Simulation summary

- 2H-silver: DFT (PBEsol) lowest optical phonon at the zone centre (negative if imaginary) 73.14 cm⁻¹
- MoSSe (P-6m2, #187): GFN1-xTB (tight binding) (remark: doubtful: it relaxed to a cell whose proportions differ from the given one's by over 8%) lowest optical phonon at the zone centre (negative if imaginary) 19.17 cm⁻¹
- α-calcium fluoride, -1% biaxial strain parallel to (001): DFT (PBEsol) lowest optical phonon at the zone centre (negative if imaginary) 263.3 cm⁻¹
- zinc-blende GaAs (F-43m), -4.5% uniaxial strain along [111]: PBE+D3(BJ) lowest optical phonon at the zone centre (negative if imaginary) 271.9 cm⁻¹
- AuGaO2 (P3m1, #156): DFT (PBE) lowest optical phonon at the zone centre (negative if imaginary) -97.59 cm⁻¹
- cristobalite-type boron arsenate: CHGNet 0.3.0 (machine-learned potential) lowest optical phonon at the zone centre (negative if imaginary) 170.4 cm⁻¹
- BaCaNb2O6 (P4/mmm, #123): SevenNet-0 (machine-learned potential) lowest optical phonon at the zone centre (negative if imaginary) -82.68 cm⁻¹
- Zn6Bi3As (R-3m): PET-MAD-S 1.6 (machine-learned potential) lowest optical phonon at the zone centre (negative if imaginary) -41.25 cm⁻¹
- BiCuSeO (P4/nmm), at 16 GPa: PET-OMat-S+D3(BJ) (machine-learned potential) lowest optical phonon at the zone centre (negative if imaginary) 81.77 cm⁻¹
- CuNbO3 (R-3, #148): DFT (PBE) lowest optical phonon at the zone centre (negative if imaginary) 65.11 cm⁻¹
- wurtzite gallium nitride, -1.2% biaxial strain parallel to (11-20): DFT (PBE) lowest optical phonon at the zone centre (negative if imaginary) 136.2 cm⁻¹, mean electronic relative permittivity 5.887, long-wavelength refractive index (mean over directions) 2.426; vs measured: unstrained GaN (P63mc): refractive index = 2.33; unstrained GaN (hexagonal, P63mc): electronic permittivity = 5.35 (298 K)
- Ag2La (P6/mmm, #191): DFT (PBE) lowest optical phonon at the zone centre (negative if imaginary) 73.99 cm⁻¹